Calculated properties

Within r2SCAN, K3Ge2Nb3O13 (space group P-62m) is found to have an effective mass of electrons along the crystallographic c axis of 0.48 m_e.

Within r²SCAN+U+rVV10, MnGa2I8 (space group C2/m) is found to have a m_e* of 0.61 m_e.